Calculated properties

With PBEsol, we obtain for Bi incorporated on the Ta sublattice in a sheet of Hf2TaSSe5 (1 out of 5) a D(E) averaged from about 0.4 eV below to about 0.4 eV above EF of 0.225 states/eV per atom. Calculations on a neutral Zn antisite on the Bi site (4-fold site) in ordered CaMg0.5Zn0.5Bi2 in I-4m2 (supercell size: 32 atoms) with r2SCAN (remark: doubtful) yield a D(E) averaged from about 0.4 eV below to about 0.4 eV above EF of 0.248 states/eV per atom. With LDA, we obtain for Cu substituting for Ni in NiGa5 in I4/mcm (1 in 4) (remark: doubtful) a D(E) averaged from about 0.4 eV below to about 0.4 eV above EF of 0.240 states/eV per atom. Calculations on a neutral Se-site vacancy (site 2 of 3) in ordered PtS0.25Se0.75Te in Pm (supercell size: 24 atoms) with r2SCAN+rVV10 yield a D(E) averaged from about 0.4 eV below to about 0.4 eV above EF of 0.345 states/eV per atom.